Calculated properties

crystal	space group	system	method	volume [Å3/atom]
CsGaRe2O6	P4/mmm	-1% biaxial strain in the (001) plane	PBEsol	13
monoclinic PtTa2P3F3	Cm	-	r2SCAN+rVV10	16